Simulation summary

Hf2VPt intermetallic (#123), (110) surface plane, 9.2 Å slab / PBEsol+SOC (remark: doubtful: it includes the strain energy of another functional's geometry) / γ_surf 2.18 J/m²
(110) ordered NaCl0.8Br0.2 surface (#12), 7.6 Å slab / r2SCAN+D4 / γ_surf 0.48 J/m²